{"compound": "a-InGaZnO4 (low density, 5.24 g/cc)", "system": "O atom (bonded to 1 In and 2 Ga; 2.51 Å from the defect) at an O vacancy holding one H (charge -1; as H on metal; the missing O was bonded to 1 In, 1 Ga and 1 Zn; nearest metals Ga at 1.5 Å, Zn at 1.7 Å, In at 2.3 Å, Zn at 3.0 Å and Zn at 3.3 Å)", "method": "r²SCAN", "remark": "not checked against measurements; a learned potential made the glass; it may ionize in a larger cell; metals trap two of the electrons, and in HSE06 such forms are almost never as stable as charge +1; without the cell's charged background, about 0.2 eV higher per unit of positive charge; with the core hole its sign may differ", "O 1s binding energy shift without final-state effects, relative to the O average in the defect-free film [eV]": 0.37, "ΔEB(O 1s, initial state) with respect to the same site in the defect-free cell [eV]": -0.06}